{"compound": "pristine NiSi(010) in the Pnma setting with b as the smallest lattice parameter", "system": "surface Si atom (bonded to 4 Ni and Si, and to Si of the adsorbate; 0.1 Å above the adsorbate-free surface's top heavy atom) beside reacted SiF4 (split into F3Si (on Si) and F (on Si)), coverage 0.89 per nm²", "method": "r2SCAN+rVV10", "remark": "the thin slab distorts; the surface is metastable, as it has a lower form; other products may be lower", "shortest Si–Ni bond length [Å]": 2.27, "maximum bond distance r_max(Si–Ni) [Å]": 2.44, "bonded Si–Si distance [Å]": 2.47, "distance from Si to the bonded Si atom of the adsorbate [Å]": 2.33}